{"formula": "C₁₂H₁₀AgN₁₂", "sg": "P1̄, No. 2", "xc": "MACE-MPA-0 (machine-learned potential)", "remark": "doubtful: it includes the strain energy of another functional's geometry", "energy of formation [eV per atom]": 0.00}
{"formula": "BaIn", "sg": "Cmcm", "xc": "PBEsol", "energy of formation [eV per atom]": -0.42}
{"formula": "magnesium orthosilicate", "sg": "Cmc2₁, No. 36", "experimental value": "Mg2SiO4 (Pnma): formation enthalpy -2174 kJ/mol (298 K)", "xc": "LDA", "remark": "doubtful: it includes the strain energy of another functional's geometry", "energy of formation [eV per atom]": -3.00}
{"formula": "Sc₅IrGa₂", "sg": "I4/mmm, No. 139", "xc": "PBEsol", "energy of formation [eV per atom]": -0.53}
{"formula": "niobium trisulfide", "sg": "Cmcm, No. 63", "xc": "HSE06+D3(BJ)", "energy of formation [eV per atom]": -1.02}
{"formula": "Ru₄LiGaGe₂", "sg": "P4/mmm, No. 123", "xc": "PET-OMat-S (machine-learned potential)", "energy of formation [eV per atom]": -0.19}
{"formula": "MnNi6Ga", "sg": "P-6m2", "xc": "r²SCAN", "energy of formation [eV per atom]": -0.21}
{"formula": "NbPt₃", "sg": "Pm3̄m, No. 221", "xc": "HSE06", "energy of formation [eV per atom]": -0.62}
{"formula": "Sc₂SSeTe", "sg": "Pm, No. 6", "xc": "LDA", "remark": "doubtful: it includes the strain energy of another functional's geometry", "energy of formation [eV per atom]": -1.69}
{"formula": "Nb₄Cu₃Rh", "sg": "Pmmm, No. 47", "xc": "PBEsol", "energy of formation [eV per atom]": -0.07}
{"formula": "Zn2GaAl", "sg": "C2/m", "xc": "r²SCAN", "energy of formation [eV per atom]": 0.07}
{"formula": "La₂Au₃Al₄Ge", "sg": "P4̄m2, No. 115", "xc": "PET-OMat-S (machine-learned potential)", "energy of formation [eV per atom]": -0.75}
{"formula": "NaLaZr₂O₆", "sg": "P4/mmm, No. 123", "xc": "SCAN", "remark": "doubtful: it includes the strain energy of another functional's geometry", "energy of formation [eV per atom]": -3.52}
{"formula": "Fe4Sb5O13", "sg": "P-1", "xc": "r²SCAN", "remark": "not the ground state", "energy of formation [eV per atom]": -1.44}
{"formula": "MoIr₅Si₄", "sg": "P4/mmm, No. 123", "xc": "HSE06", "energy of formation [eV per atom]": -0.48}
{"formula": "Au₂Pt₇", "sg": "P3̄1m, No. 162", "xc": "LDA", "energy of formation [eV per atom]": 0.05}
{"formula": "HfZrOsCo", "sg": "F4̄3m, No. 216", "xc": "r²SCAN+rVV10", "energy of formation [eV per atom]": -0.55}
{"formula": "Pb₄CdS₂Se₃", "sg": "R3̄m, No. 166", "xc": "optB88-vdW", "energy of formation [eV per atom]": -0.67}
{"formula": "Ca₂PdGa₃Al₄", "sg": "P4̄m2, No. 115", "xc": "PET-OMat-S (machine-learned potential)", "energy of formation [eV per atom]": -0.44}
{"formula": "Sb2Ga2NAs3", "sg": "P3m1", "xc": "r²SCAN", "energy of formation [eV per atom]": 0.18}
{"formula": "Cu₃AgIn₅", "sg": "I4̄m2, No. 119", "xc": "SCAN+rVV10", "remark": "doubtful: it includes the strain energy of another functional's geometry", "energy of formation [eV per atom]": -0.03}
{"formula": "Hf₂O", "sg": "P3̄m1, No. 164", "xc": "r²SCAN+rVV10", "energy of formation [eV per atom]": -1.97}
{"formula": "MnRu₈Pt₂Pd", "sg": "Amm2, No. 38", "xc": "r²SCAN+rVV10", "remark": "not the ground state; doubtful: it includes the strain energy of another functional's geometry", "energy of formation [eV per atom]": 0.06}
{"formula": "MgHfNi₄", "sg": "F4̄3m, No. 216", "xc": "BEEF-vdW", "energy of formation [eV per atom]": -0.40}
{"formula": "Mn₈Sn", "sg": "I4/mmm, No. 139", "xc": "PBEsol", "energy of formation [eV per atom]": 0.04}
{"formula": "ordered GeS₀.₃₇₅Se₀.₅Te₀.₁₂₅", "sg": "P4/mmm, No. 123", "xc": "HSE06", "remark": "doubtful: it includes the strain energy of another functional's geometry", "energy of formation [eV per atom]": -0.09}
{"formula": "Mn₂Ir₂Co₂GaSi", "sg": "P4̄m2, No. 115", "xc": "MS-B86bl", "remark": "doubtful: it includes the strain energy of another functional's geometry", "energy of formation [eV per atom]": -0.51}
{"formula": "C3H6S", "sg": "P21/c", "xc": "r²SCAN+D4", "energy of formation [eV per atom]": -0.09}
{"formula": "Nb₃Co₂NiSi₃", "sg": "P3m1, No. 156", "xc": "MACE-MPA-0 (machine-learned potential)", "energy of formation [eV per atom]": -0.24}
{"formula": "C₇H₆N₄Se", "sg": "P1̄, No. 2", "xc": "r²SCAN+D4", "energy of formation [eV per atom]": 0.11}
{"formula": "VPt₃Se₄Te₄", "sg": "P3m1, No. 156", "case": "ferromagnetic", "xc": "vdW-DF2", "remark": "doubtful: it includes the strain energy of another functional's geometry", "energy of formation [eV per atom]": -0.09}
{"formula": "ordered Zr₀.₇₅Ti₀.₂₅Sb₀.₅As₀.₅", "sg": "P6̄m2, No. 187", "xc": "SevenNet-0 (machine-learned potential)", "energy of formation [eV per atom]": -0.89}